Simulation summary

Q: What does r2SCAN give for hexagonal Cl3NPr4S3 (P63mc) (remark: signs depend on the cell's orientation)?
A: The electrons' part of the Pockels coefficient (r33) is -1.85 pm/V, the electrons' part of the Pockels coefficient (r13) is 0.40 pm/V and the electrons' part of the Pockels coefficient (r51) is 0.37 pm/V.

Task: estimate the HSE06 + spin-orbit coupling result for Ba3Al2P4 (C2/c).
Answer: undoped Seebeck coefficient (900 K) 34 μV/K